Formula & Space group & System & Method & γ_surf [J m⁻²] \\
\hline
Ca11InSb9 & Iba2 & (100)-oriented surface, terminated by 2 Ca, with Sb beneath & r2SCAN+rVV10 & 0.80 \\